DFT results

PBE predicts that Ru6PbGe (P-6m2) has a density of states N(E) averaged over approximately EF ± 0.2 eV of 1.357 states/eV per atom, a degree of spin polarisation around EF of -6.37 % and a highest spin moment of any atom of 0.515 μB.

PBE predicts that Sr2HfTiO6 (No. 87) (-1% uniaxial strain along [110]) (remark: doubtful) has a mh* (harmonic average over directions) of 1.929 m_e.

PBE gives ordered GaAs0.5Sb0.5 (No. 26) (-1% uniaxial strain along [100]) a cell parameter a of 4.181 angstrom, a length of lattice vector b of 7.323 angstrom, a unit-cell parameter c of 6.959 angstrom, a crystal density of 5.240 g/cc, a mean nearest-neighbour (NN) spacing of 2.539 angstrom and a min. As–1NN distance of 2.493 angstrom.

r2SCAN+D3(BJ) predicts that NbMo3S7Se (No. 6) has a density of states N(E) averaged over approximately EF ± 0.4 eV of 0.273 states/eV per atom.